Crystal	Space group	Case	Theory	Result
Heusler Ni2MnSn	-	-	DFT-r2SCAN	mean density of states in a window of roughly ±0.2 eV centred on E_F 0.502 states/eV per atom; avg. Fermi velocity v_F 5.717 10⁵ m/s; spin polarization around the Fermi energy -23.16 %; highest spin magnetic moment among all atomic sites 3.834 Bohr magnetons
Ca-Au-Ag compound Ca4AuAg2	R-3m	Pt substituting for Ag (Pt_Ag), 1 of 8 replaced	DFT-HSE06	mean density of states in a window of roughly ±0.4 eV centred on E_F 0.559 states/eV per atom